1. InGaZnO4 (amorphous), O atom (bonded to 2 In and 2 Zn; 3.53 Å from the defect) at interstitial H (charge -1; as a hydroxyl; nearest metals Zn at 2.3 Å, In at 2.4 Å, Zn at 2.4 Å, Zn at 2.5 Å and Zn at 2.8 Å): r2SCAN meta-GGA (remark: not checked against measurements; a learned potential made the glass; it may ionize in a larger cell; metals trap two of the electrons, and in HSE06 such forms are almost never as stable as charge +1; includes a lasting rearrangement of the glass; without the cell's charged background, about 0.2 eV higher per unit of positive charge; with the core hole its sign may differ) initial-state O 1s core-level binding energy shift relative to the O average in the defect-free film 0.25 eV, initial-state contribution to the O 1s binding energy shift, referenced to the same atom with no defect present -0.01 eV
2. regular O atom near the interface of HfO2/SiO2 on Si(001), 1.3 Å into the amorphous SiO2 from interface 1, the upper (001) face of Si against SiO2, total charge +1, reaction: H in a bond of the channel → H on the interface's O: r2SCAN + harmonic transition-state theory (remark: one path at one site in one model; only H's modes are counted; no tunnelling; not checked against measurements) kinetic isotope effect on the reverse rate constant, kH/kD, at 125 °C 5.0, kinetic isotope effect on the reverse rate constant, kH/kD, at 400 °C 2.6
3. gaseous CF3OCCF2: ωB97M-V//ωB97X-D3(BJ) (remark: not checked against measurements) AEA 2.84 eV
4. splitting of MoO(CH3)Cl3* into co-products MoOCl3* and CH3* on the (111) face of molybdenum: harmonic transition-state theory on rev-vdW-DF2 (remark: this method missed its lab check on barriers; only an estimate, as no saddle converged; a reactant or product has no intact minimum; further bonds break past the saddle) log10(k1/s⁻¹), forward step, T = 200 °C 4.1, log10(k1/s⁻¹), forward step, T = 300 °C 5.9, log10(k1/s⁻¹), forward step, T = 400 °C 7.2
5. RuAl (Pm-3m, cubic), (100) biaxial tension, equal in-plane strains, zero out-of-plane normal stress: r2SCAN meta-GGA (remark: run without spin, though a magnetic state lies lower at the highest stress) min. phonon freq. (8% biaxial strain, small-supercell q-points, excl. Γ acoustic modes, imaginary if < 0) 1.96 THz, min. phonon freq. (10% biaxial strain, small-supercell q-points, excl. Γ acoustic modes, imaginary if < 0) 1.58 THz
6. Ni (Fm-3m), Cr on Ni's site at the 1/2⟨110⟩ edge dislocation, Burgers vector 1/2⟨110⟩, line along ⟨112⟩, glide plane (111), one defect per 8.7 Å of line: RPBE (remark: the guest's moment changes sign between sites or methods) Hirshfeld moment on the Cr atom in the bulk crystal 2.15 μ_B
7. C1 (fluorite) CoSi2(110) with one N* adsorbate per cell, surface cell area 120 Å²: r2SCAN meta-GGA (remark: not checked against measurements; the bare face reconstructs in this cell) fraction of reflected electrons with conserved in-plane wavevector 0.46, interband share of electron reflection 0.39
8. Ti3Pd5 (P4/mmm, tetragonal), geometry optimized at the r²SCAN level: r2SCAN with spin–orbit coupling + Boltzmann transport with a constant mean free path (remark: not checked against measurements; the lattice has imaginary phonons at 295 K in one or more functionals) relative resistivity change in a transverse magnetic field (orbital effect, averaged over three axes, B times mean free path of 100 T nm) 2.1 %, relative resistivity change in a transverse magnetic field (orbital effect, averaged over three axes, B times mean free path of 1000 T nm) 53 %, longitudinal orbital magnetoresistance Δρ/ρ at Bℓ = 100 T nm, averaged over three axes 0.72 %, longitudinal orbital magnetoresistance Δρ/ρ at Bℓ = 1000 T nm, averaged over three axes 11 %
9. amorphous Si3N4 with 4.3 NH2 and 4.3 NH per nm², reaction BuSH → SBu* + H* (by S-H scission, opening one of the surface's Si-N bonds; BuSH = butanethiol), 1.16 nm² cell: HSE06-D3(BJ)//r2SCAN+rVV10 (remark: not checked against measurements; its edge-sharing tetrahedra may be unusually reactive; one patch of a glass that a learned potential made; the slab has a lower form) ΔE, separated reactants → adsorbed products -0.81 eV
10. a 6-atom Ni cluster on bare GaN(10-10), lowest form found, unreacted with the surface: r2SCAN+rVV10 (remark: this method missed its lab check; the flat form isn't level) −E_form per atom of the adsorbed cluster, relative to isolated adatoms (positive = stable) 0.97 eV, formation energy per atom relative to the bulk metal 1.10 eV, binding energy per atom relative to free atoms (positive = bound) 3.75 eV, energy required to break up into separate 4- and 2-atom clusters on the surface 1.11 eV, energy required to break up into separate 3- and 3-atom clusters on the surface 1.34 eV
11. the gas-phase reaction BCl3 + NH3 → BCl2(NH2) + HCl: transition-state theory on ωB97M-V//PBE0-D3(BJ) (remark: not checked against measurements; the barrier from the reactants' complex may be much higher) log10 of the effective first-order rate constant in s⁻¹ for 100 Pa of coreactant at 200 °C 0.6, log10 of the effective first-order rate constant in s⁻¹ for 100 Pa of coreactant at 300 °C 1.0, log10 of the effective first-order rate constant in s⁻¹ for 100 Pa of coreactant at 400 °C 1.3
12. Si-Cl scission by OH⁻ (aq., SiH2(SiH3)-Cl cluster for post-halogen-etch Si), 3 additional explicit water molecules, 1 M etchant, direct pathway without adduct formation: DLPNO-CCSD(T)/CBS//B3LYP-D4 plus ωB97M-V/SMD solvation (remark: this method missed its lab check) Gibbs free energy of the reactant complex relative to the separated reactants at 25 °C 31.4 kJ/mol, Gibbs free energy of the product complex relative to the separated reactants at 25 °C -87.0 kJ/mol